Computed values

## InAuCuBi (P3m1)
r2SCAN+SOC results
density of states N(E) averaged over approximately E_F ± 0.4 eV: 0.344 states/eV per atom

## Fe5Co3B4 (Cm), neutral vacant Co site (next to 4 B, 4 Co and 7 Fe), 36-atom supercell
PBEsol results
density of states N(E) averaged over approximately E_F ± 0.4 eV: 0.833 states/eV per atom
spin polarization near the Fermi level: -19.61 %
cell spin magnetic moment: 33.53 Bohr magnetons
highest spin magnetic moment among all atomic sites: 2.145 Bohr magnetons

## Ca5Ir3O12 (P-62m), Li atom occupying a Ca lattice site (6-fold site), 1 in every 10 substituted
r2SCAN+SOC results
density of states N(E) averaged over approximately E_F ± 0.4 eV: 0.427 states/eV per atom

## BaCu2Al3 (Cmcm)
HSE06 results
density of states N(E) averaged over approximately E_F ± 0.4 eV: 0.221 states/eV per atom